Simulation summary

At the transition-state theory on r²SCAN+rVV10 level, the reaction NH3(g) → NH2* + H* (dissociative adsorption) at the two atoms of one dimer (bare As and bare As) on adsorbate-free c(4×4)β GaAs(001) (the block's central dimer, A_cell = 1.28 nm²) (remark: this method missed its lab check on barriers) shows a log10 of the number of barrier crossings per second per free site from the gas at 1 Torr, 400 °C of -12.1, a log10 of the number of barrier crossings per second per free site from the gas at 1 Torr, 550 °C of -9.4, a log10 of the number of barrier crossings per second per free site from the gas at 1 Torr, 700 °C of -7.4, a common logarithm of the rate constant in s⁻¹ for the adsorbed reactant to cross the barrier at 400 °C of -5.4, a common logarithm of the rate constant in s⁻¹ for the adsorbed reactant to cross the barrier at 550 °C of -2.4 and a common logarithm of the rate constant in s⁻¹ for the adsorbed reactant to cross the barrier at 700 °C of -0.3.